Calculated properties

| Crystal | Symmetry | Case | Functional | Result |
|---|---|---|---|---|
| CdCu3Ti8 | C2/m | -1.2% uniaxial deformation along [001] | DFT (r2SCAN) | longest distance from Ti to its first shell of neighbours 3.057 Å; mean transverse strain 0.494 % |
| Co2ScTi4Y | Pm | 10 GPa | DFT (r2SCAN) | longest distance from Ti to its first shell of neighbours 2.388 Å; change in volume -8.688 % |
| ZrTi2PtSi4 | Pm | +0.8% biaxial strain in the (001) plane | DFT (r2SCAN) | longest distance from Ti to its first shell of neighbours 2.810 Å; strain normal to the (001) plane -1.079 % |
| ZrW2TiC4 | C2/m | +1.6% biaxial strain in the (001) plane | DFT (r2SCAN) | longest distance from Ti to its first shell of neighbours 2.232 Å; strain normal to the (001) plane -1.147 % |
| C2N3Ti5 | Immm | (001)-plane biaxial strain: +3% | DFT (r2SCAN) | longest distance from Ti to its first shell of neighbours 2.199 Å; strain normal to the (001) plane -1.363 % |
| Ti10ON | P-1 | -1% uniaxial strain along [001] | DFT (r2SCAN) | longest distance from Ti to its first shell of neighbours 2.093 Å; mean transverse strain 0.308 % |
| ramsdellite TiO2 | Pnma | -1.2% uniaxial strain along [001] | hybrid DFT (HSE06) | longest distance from Ti to its first shell of neighbours 2.061 Å; mean transverse strain 0.334 % |
| Nb2Ti | Cmcm | (100)-plane biaxial strain: -2% | DFT (r2SCAN) | longest distance from Ti to its first shell of neighbours 3.423 Å; strain normal to the (100) plane 2.430 % |
| Se6TaTi2 | C2/m | (001)-plane biaxial strain: -3.6% | r²SCAN+D3(BJ) | longest distance from Ti to its first shell of neighbours 2.590 Å; strain normal to the (001) plane 4.971 % |
| AlRuTi | Amm2 | +3% uniaxial deformation along [001] | DFT (r2SCAN) | longest distance from Ti to its first shell of neighbours 3.205 Å; mean transverse strain -0.937 % |
| Te4Ti2V | P-1 | (001)-plane biaxial strain: +2.4% | DFT (PBEsol) | longest distance from Ti to its first shell of neighbours 2.938 Å; strain normal to the (001) plane -2.257 % |
| O9P2Ti2 | P21/c | -0.8% uniaxial deformation along [010] | hybrid DFT (HSE06) | longest distance from Ti to its first shell of neighbours 1.971 Å |
| Hf3Pt6Ti | Amm2 | - | DFT (r2SCAN) | longest distance from Ti to its first shell of neighbours 3.425 Å |
| SSe3SnTi | Cm | (100)-plane biaxial strain: +1% | r²SCAN+D3(BJ) | longest distance from Ti to its first shell of neighbours 2.630 Å; strain normal to the (100) plane -1.656 % |
| CoRhSiTi | Cmmm | (001)-plane biaxial strain: +2% | DFT (r2SCAN) | longest distance from Ti to its first shell of neighbours 2.840 Å; strain normal to the (001) plane -1.179 % |
| Co5Ti | Cm | (010)-plane biaxial strain: +1.5% | DFT (PBEsol) | longest distance from Ti to its first shell of neighbours 2.597 Å; strain normal to the (010) plane -1.518 % |
| HfTi4N5 | Immm | +0.5% uniaxial strain along [010] | DFT (r2SCAN) | longest distance from Ti to its first shell of neighbours 2.200 Å; mean transverse strain -0.091 % |
| AlTi5 | Cmmm | - | DFT (r2SCAN) | longest distance from Ti to its first shell of neighbours 2.908 Å |
| Se5Ti | Cmcm | (010)-plane biaxial strain: -1.2% | r²SCAN+D3(BJ) | longest distance from Ti to its first shell of neighbours 2.629 Å; strain normal to the (010) plane 0.416 % |
| HfO16Ti7 | P1 | -2% uniaxial deformation along [001] | DFT (r2SCAN) | longest distance from Ti to its first shell of neighbours 2.091 Å; mean transverse strain 0.748 % |
| Ge8HfTi2Zr | Pmm2 | - | DFT (r2SCAN) | longest distance from Ti to its first shell of neighbours 3.004 Å |
| Ti7W5 | Cmmm | (001)-plane biaxial strain: -3% | DFT (r2SCAN) | longest distance from Ti to its first shell of neighbours 3.357 Å; strain normal to the (001) plane 3.060 % |
| Co2NbRu2Ti | Imm2 | (010)-plane biaxial strain: +2.25% | DFT (r2SCAN) | longest distance from Ti to its first shell of neighbours 3.021 Å; strain normal to the (010) plane -1.923 % |
| Ta3Ti2W3 | Immm | 4 GPa | DFT (r2SCAN) | longest distance from Ti to its first shell of neighbours 3.302 Å; change in volume -1.853 % |
| Co6TaTi5 | Cmmm | 10 GPa | DFT (PBEsol) | longest distance from Ti to its first shell of neighbours 2.556 Å; change in volume -4.757 % |
| ZrTi6C2N5 | Cm | -2% uniaxial strain along [010] | DFT (r2SCAN) | longest distance from Ti to its first shell of neighbours 2.279 Å; mean transverse strain 0.413 % |
| Co6TaTi | Pmm2 | (001)-plane biaxial strain: +1% | DFT (PBEsol) | longest distance from Ti to its first shell of neighbours 2.606 Å; strain normal to the (001) plane -0.974 % |